Calculated properties

PbCsP (R3m, rhombohedral) / HSE06 hybrid DFT / formation energy: -0.29 eV per atom